NpRu2Si2 in I4/mmm
functional: DFT-r2SCAN
total magnetic moment per atom: 0.76 Bohr magnetons per atom

double perovskite LiLa2RuO6, +1.2% biaxial strain in the (001) plane
functional: DFT-r2SCAN
total magnetic moment per atom: 0.30 Bohr magnetons per atom